compound; space group; system; functional; remark; work function [eV]
MoCo3Al2; P4/mmm; (101) surface, 10.5 Å film; BLYP; -; 3.5
Sc2NS; P63/mmc; (11-20)-oriented surface, 8.3 Å slab; r²SCAN+D3(BJ); -; 2.8
Zr12S6Se17Cl; -; isolated sheet; HSE06; -; 5.2
CuTiGe; I4/mmm; (001)-oriented surface, 13.0 Å slab; r²SCAN+SOC; -; 3.6
RhCu5Al6; Cmmm; (010)-oriented surface, 18.9 Å slab; r²SCAN; -; 4.7
WGeAs; C2/m; (110)-oriented surface, 12.1 Å slab; PBEsol; -; 4.9
La2Pt6Zn; P-3m1; (0001)-oriented surface, 6.1 Å slab; PBEsol; doubtful; 4.8
Ir2Co2NiAl5; -; slab cut parallel to the (110) plane, ~8 Å slab cut parallel to {101} of the tetragonal parent structure, with Si occupying the outermost Al sites; LDA; -; 4.6
ZnInGa; C2/m; (001)-oriented surface, 11.9 Å slab; rev-vdW-DF2; -; 4.1
Ti2NbPd; P4/mmm; (110)-oriented surface, 6.7 Å slab; r²SCAN+SOC; -; 4.1
ordered Hf0.5Zr0.5WC2; C2/m; (010)-oriented surface, 4.7 Å slab; r²SCAN; -; 3.9
Ir3CuAl4; P4/mmm; (110)-oriented surface, 8.4 Å slab; HSE06; -; 5.1
CrPdP; P-62m; (10-10)-oriented surface, 16.4 Å slab; PBEsol; -; 4.4
AgInSn2; P4/mmm; (110)-oriented surface, 9.3 Å slab; HSE06; -; 4.0
FeIr2; C2/m; (100)-oriented surface, 18.6 Å slab; HSE12s; "not the ground state; doubtful"; 4.8
MnAsSe; -; slab cut parallel to the (001) plane, slab thickness of about 8 Å, indexed in the ordered cell, As atoms nearest the surface replaced with P; HSE06; doubtful; 4.8